[r2SCAN] Ca2In7Sn2 (C2/m): shear modulus μ = 11.1 GPa, Young's modulus = 30.6 GPa, Poisson's ratio = 0.38, theoretical density = 6.17 g cm⁻³, bulk modulus = 41.3 GPa, universal anisotropy index A^U = 0.70
[r2SCAN] Ni₅AlAs (P4/mmm, No. 123): shear modulus μ = 88.9 GPa, Young's modulus = 231 GPa, Poisson's ratio = 0.30, theoretical density = 7.92 g cm⁻³, bulk modulus = 189 GPa, universal anisotropy index A^U = 0.42
[r2SCAN] Ti3Mo3B4 (Amm2): shear modulus μ = 194 GPa, Young's modulus = 463 GPa, Poisson's ratio = 0.20, theoretical density = 6.98 g cm⁻³, bulk modulus = 254 GPa, universal anisotropy index A^U = 0.04
[r2SCAN] ordered Hf₀.₅Zr₀.₅Si (Amm2, No. 38): shear modulus μ = 100 GPa, Young's modulus = 248 GPa, Poisson's ratio = 0.23, theoretical density = 7.85 g cm⁻³, bulk modulus = 155 GPa, universal anisotropy index A^U = 0.58
[r2SCAN+U] Ba₂CoNbO₆ (I4/mmm, No. 139): shear modulus μ = 87.3 GPa, Young's modulus = 219 GPa, Poisson's ratio = 0.25, theoretical density = 6.51 g cm⁻³, bulk modulus = 143 GPa, universal anisotropy index A^U = 0.24
[r2SCAN+rVV10] Ag₂CdGeTe₃Se (Cm, No. 8): shear modulus μ = 13.3 GPa, Young's modulus = 36.3 GPa, Poisson's ratio = 0.36, theoretical density = 5.95 g cm⁻³, bulk modulus = 44.5 GPa, universal anisotropy index A^U = 0.89
[r2SCAN] TiMo₄Al (C2/m, No. 12): shear modulus μ = 77.7 GPa, Young's modulus = 206 GPa, Poisson's ratio = 0.32, theoretical density = 8.14 g cm⁻³, bulk modulus = 195 GPa, universal anisotropy index A^U = 0.35
[r2SCAN] Y4ZnIn (P4/mmm): shear modulus μ = 34.6 GPa, Young's modulus = 85.2 GPa, Poisson's ratio = 0.23, theoretical density = 5.33 g cm⁻³, bulk modulus = 52.6 GPa, universal anisotropy index A^U = 0.82
[r2SCAN] Ca3Ag2Zn9 (Immm): shear modulus μ = 32.3 GPa, Young's modulus = 83.1 GPa, Poisson's ratio = 0.29, theoretical density = 5.92 g cm⁻³, bulk modulus = 64.7 GPa, universal anisotropy index A^U = 0.24
[r2SCAN] Zr₅Ag (P4/mmm, No. 123): shear modulus μ = 39.8 GPa, Young's modulus = 105 GPa, Poisson's ratio = 0.32, theoretical density = 7.02 g cm⁻³, bulk modulus = 95.5 GPa, universal anisotropy index A^U = 1.1
[r2SCAN] Fe₃Pt₄Cu (P4/mmm, No. 123): shear modulus μ = 81.9 GPa, Young's modulus = 218 GPa, Poisson's ratio = 0.33, theoretical density = 15.2 g cm⁻³, bulk modulus = 216 GPa, universal anisotropy index A^U = 0.73
[r2SCAN] Rh₂CuSn₂ (Pmma, No. 51): shear modulus μ = 43.3 GPa, Young's modulus = 119 GPa, Poisson's ratio = 0.37, theoretical density = 9.82 g cm⁻³, bulk modulus = 156 GPa, universal anisotropy index A^U = 6.0
[r2SCAN] V₆IrSb (Pm3̄, No. 200): shear modulus μ = 95.8 GPa, Young's modulus = 250 GPa, Poisson's ratio = 0.30, theoretical density = 9.08 g cm⁻³, bulk modulus = 213 GPa, universal anisotropy index A^U = 0.25
[r2SCAN] Sr2ZrPd3Sb4 (P-4m2): shear modulus μ = 24.2 GPa, Young's modulus = 65.7 GPa, Poisson's ratio = 0.36, theoretical density = 7.24 g cm⁻³, bulk modulus = 78.2 GPa, universal anisotropy index A^U = 0.03
[r2SCAN+rVV10] Ag2Cl13 (P-1): shear modulus μ = 5.2 GPa, Young's modulus = 13.9 GPa, Poisson's ratio = 0.32, theoretical density = 2.85 g cm⁻³, bulk modulus = 11.9 GPa, universal anisotropy index A^U = 3.6
[r2SCAN] tantalum dioxide (TaO₂) (I4₁/a, No. 88): shear modulus μ = 96.9 GPa, Young's modulus = 258 GPa, Poisson's ratio = 0.33, theoretical density = 10.1 g cm⁻³, bulk modulus = 251 GPa, universal anisotropy index A^U = 0.33 [measured: TaO2 (tetragonal, P42/mnm): density = 10 g/cm³ (298 K)]
[r2SCAN] La₂GaSi₃ (Imm2, No. 44): shear modulus μ = 48.2 GPa, Young's modulus = 120 GPa, Poisson's ratio = 0.25, theoretical density = 5.39 g cm⁻³, bulk modulus = 78.2 GPa, universal anisotropy index A^U = 0.37
[r2SCAN] cesium lithium molybdate (CsLiMoO₄) (F4̄3m, No. 216): shear modulus μ = 13.7 GPa, Young's modulus = 36.5 GPa, Poisson's ratio = 0.33, theoretical density = 3.34 g cm⁻³, bulk modulus = 36.6 GPa, universal anisotropy index A^U = 1.1
[r2SCAN+rVV10] Ga2SbAs (I-42d): shear modulus μ = 40.6 GPa, Young's modulus = 101 GPa, Poisson's ratio = 0.24, theoretical density = 5.51 g cm⁻³, bulk modulus = 64.3 GPa, universal anisotropy index A^U = 0.44
[r2SCAN] Sr₂CaAu₆ (P6/mmm, No. 191): shear modulus μ = 17.4 GPa, Young's modulus = 47.7 GPa, Poisson's ratio = 0.37, theoretical density = 10.5 g cm⁻³, bulk modulus = 51.7 GPa, universal anisotropy index A^U = 1.3
[r2SCAN] V₆RuRh (Cmmm, No. 65): shear modulus μ = 91.7 GPa, Young's modulus = 243 GPa, Poisson's ratio = 0.33, theoretical density = 8.02 g cm⁻³, bulk modulus = 235 GPa, universal anisotropy index A^U = 0.53
[r2SCAN+U] BaV7O9 (P4/mmm): shear modulus μ = 109 GPa, Young's modulus = 268 GPa, Poisson's ratio = 0.23, theoretical density = 5.52 g cm⁻³, bulk modulus = 165 GPa, universal anisotropy index A^U = 0.25
[r2SCAN] Y2InSn (P21/m): shear modulus μ = 40.2 GPa, Young's modulus = 100 GPa, Poisson's ratio = 0.25, theoretical density = 6.12 g cm⁻³, bulk modulus = 66.3 GPa, universal anisotropy index A^U = 0.78
[r2SCAN+rVV10] ordered Sr₀.₅Ca₀.₅Te (P6₃/mmc, No. 194): shear modulus μ = 22.8 GPa, Young's modulus = 57.2 GPa, Poisson's ratio = 0.25, theoretical density = 4.60 g cm⁻³, bulk modulus = 38.2 GPa, universal anisotropy index A^U = 0.07
[r2SCAN+U] MgTi₈O₁₆ (P1, No. 1): shear modulus μ = 70.5 GPa, Young's modulus = 183 GPa, Poisson's ratio = 0.30, theoretical density = 4.07 g cm⁻³, bulk modulus = 140 GPa, universal anisotropy index A^U = 0.78
[r2SCAN+rVV10] C₂₈H₂₈CuN₂O₈ (P1̄, No. 2): shear modulus μ = 4.4 GPa, Young's modulus = 11.6 GPa, Poisson's ratio = 0.31, theoretical density = 1.58 g cm⁻³, bulk modulus = 7.8 GPa, universal anisotropy index A^U = 7.5
[r2SCAN] Ti₃AgZn₄ (Pmmm, No. 47): shear modulus μ = 36.5 GPa, Young's modulus = 98.7 GPa, Poisson's ratio = 0.35, theoretical density = 6.88 g cm⁻³, bulk modulus = 111 GPa, universal anisotropy index A^U = 18
[r2SCAN] ScMoCr₄ (F4̄3m, No. 216): shear modulus μ = 77.2 GPa, Young's modulus = 207 GPa, Poisson's ratio = 0.34, theoretical density = 7.08 g cm⁻³, bulk modulus = 216 GPa, universal anisotropy index A^U = 0.10
[r2SCAN] CuMg4Al9Si9O36 (P2): shear modulus μ = 53.8 GPa, Young's modulus = 142 GPa, Poisson's ratio = 0.32, theoretical density = 2.63 g cm⁻³, bulk modulus = 128 GPa, universal anisotropy index A^U = 0.11
[r2SCAN] Hf₄CAs₂N (P3̄m1, No. 164): shear modulus μ = 122 GPa, Young's modulus = 299 GPa, Poisson's ratio = 0.23, theoretical density = 11.9 g cm⁻³, bulk modulus = 184 GPa, universal anisotropy index A^U = 0.25
[r2SCAN] Sr3Co3N5 (P-1): shear modulus μ = 47.6 GPa, Young's modulus = 124 GPa, Poisson's ratio = 0.31, theoretical density = 5.37 g cm⁻³, bulk modulus = 106 GPa, universal anisotropy index A^U = 0.41
[r2SCAN+U] NbV₂O₇ (Pa3̄, No. 205): shear modulus μ = 33.7 GPa, Young's modulus = 89.3 GPa, Poisson's ratio = 0.33, theoretical density = 3.04 g cm⁻³, bulk modulus = 85.6 GPa, universal anisotropy index A^U = 0.36